{"compound": "gas-phase reaction SnCl₄ + HCOOH → Sn(HCOO)Cl₃ + HCl", "method": "ωB97X-D3(BJ)", "molar activation entropy from infinitely separated reactants along the singlet reaction path at 1 bar and 298 K [J/(mol K)]": -157.8, "zero-point energy of the singlet transition state relative to the separated reactants [kJ/mol]": -6.1}
{"compound": "aqueous conversion of [Hf(C3H6NO2)(OH)3(H2O)] (distorted octahedral, singlet, ligand bound by 1 amine N and 1 carboxyl O) to [Hf(C3H6NO2)(OH)3(H2O)2] (capped trigonal prismatic, singlet, ligand bound by 1 amine N and 1 carboxyl O)", "system": "balanced by liquid water; ligand, in any protonation state: L-alaninate", "method": "LC-ωPBE-D3(BJ)/SMD//B3LYP-D4 with no outer waters", "remark": "not checked against measurements", "standard Gibbs energy difference (products − reactants) at 25 °C [kJ/mol]": 34.1}